Formula, Space group, System, Theory, Remark, Harmonic average of the effective mass of holes over crystal directions [mₑ]
B3PAsSb, P3m1, -, GLLB-SC, -, 0.275
SrGa2PbO6, R-3, at 3 GPa, DFT-r2SCAN, doubtful, 2.220